DFT results

Q: What does HISS give for wurtzite gallium mononitride?
A: The calculated band gap by HISS is 4.05 eV and the calculated excess of the least direct gap over the band gap by HISS is 0.00 eV.
Experiment gives GaN (P63mc) a band gap of 3.4 eV (bulk).